First-principles data

Formula  System  Method  Remark  Segregation energy relative to a substitutional site in bulk Ru (negative = favorable segregation) [eV]
Zn at the [1-100](11-21) STGB in hcp Ru (tilt axis [1-100], boundary plane (11-21))  solute at the Ru site with the most free volume, 1 atom per 0.84 nm²  DFT-r2SCAN  this method missed its lab check  -0.57